Simulation summary

[PET-MAD-S 1.6 (machine-learned potential)] Ca2AgBiTe4 in P2/m: Hill shear modulus = 17.91 GPa, VRH-averaged elastic modulus E = 46.99 GPa, ν_VRH = 0.312, longitudinal sound velocity vl (polycrystalline) = 3.312 km/s, shear sound speed (polycrystalline) = 1.731 km/s, Debye temperature ΘD from the average sound velocity = 182.5 K
[hybrid DFT (HSE06)] Zn₂Ge₂PAs₃ in No. 5: calculated minimum direct band gap = 1.333 eV
[DFT (r2SCAN)] K₃Rb₃H₄F₂ in No. 5: harmonic mean of the directional hole effective masses = 1.550 m0
[TASK] C₄H₉NSe₃ in No. 19: calculated band-gap energy = 1.70 eV
[HSE06+D3] Sc₂CI₂ in No. 164, ε_biax = -1.5% in the (0001) plane: calculated band-gap energy = 0.49 eV
[DFT (PBEsol)] Ti₄AgAl₅ in No. 123: cell volume per atom = 15.8 Å³ per atom
[MACE-MPA-0 (machine-learned potential)] CaIrGa6 in P4/mmm: elastic stiffness constant C44 = 31.64 GPa, ν_VRH = 0.319, longitudinal sound velocity vl (polycrystalline) = 3.870 km/s, shear sound speed (polycrystalline) = 1.995 km/s, Debye temperature ΘD from the average sound velocity = 247.1 K
[WC] Co₃GeSi in No. 63, treated as non-magnetic (remark: doubtful: it includes the strain energy of another functional's geometry): relative energy (reference: run with ferromagnetic initial moments) = 12.86 meV per Co atom
[r²SCAN+D3(BJ)] Hf₃ZrS₅Te₃ in No. 156, ε_biax = +2.4% in the (0001) plane: cell volume per atom = 26.2 Å³ per atom
[r²SCAN+rVV10] 2H-CsNiF₃, FM state: ΔEf = -2.62 eV atom⁻¹
[MACE-MPA-0 (machine-learned potential)] MoGa in No. 221: cell volume per atom = 15.3 Å³ per atom
[DFT (r2SCAN)] URuGa in No. 189, uniaxial strain ∥ [0001]: +2.25%: net magnetization = 0.66 μ_B/atom
[rMS-RPBEl] TiMo₂ in No. 194: density of states within about 0.4 eV of the Fermi energy = 0.737 states/eV per atom
[TPSS] MgAl in No. 12: density of states within about 0.2 eV of the Fermi energy = 0.405 states/eV per atom
[hybrid DFT (HSE06)] ZnSnSe in P3m1: ΔEf = -0.17 eV atom⁻¹
[MACE-MPA-0 (machine-learned potential)] Ru₄Pd₄Ni in No. 139: cell volume per atom = 14.3 Å³ per atom
[HSE06+D3] NaTaI₆ in No. 12, ε_biax = -1% in the (010) plane: unit cell dimension a = 7.507 Å, b lattice parameter = 12.50 Å, cell parameter along the c axis = 7.256 Å, crystal density = 4.994 g/cm³, average nearest-neighbor distance = 2.781 Å, shortest Na–neighbor distance in the first coordination shell = 3.091 Å
[PET-OMat-S (machine-learned potential)] RbSbTe₂ in No. 160: Hill shear modulus = 12.09 GPa, VRH-averaged elastic modulus E = 31.13 GPa, elastic stiffness constant C11 = 39.52 GPa, elastic stiffness constant C12 = 15.89 GPa, elastic stiffness constant C13 = 17.34 GPa, elastic stiffness constant C33 = 39.89 GPa
[HSEsol] Ta₆WSi in No. 200: lowest zone-center optical phonon frequency (negative if imaginary) = 98.26 1/cm
[HLE16] Ba₂Pd₂SeS₃ in No. 46: electron band mass = 0.74 m0
[PBEsol+SOC] TaPt₃ in No. 225: density of states within about 0.2 eV of the Fermi energy = 0.693 states/eV per atom, ⟨vF⟩ = 4.217 10⁵ m/s
[PET-MAD-S 1.6 (machine-learned potential)] BaSb in No. 12: cell volume per atom = 39.9 Å³ per atom
[r²SCAN+D3(BJ)] Se₂S in No. 4, pressurized to 4 GPa: electron band mass = 0.30 m0
[hybrid DFT (HSE06)] Au7Cu2 in C2/m: ΔEf = -0.04 eV atom⁻¹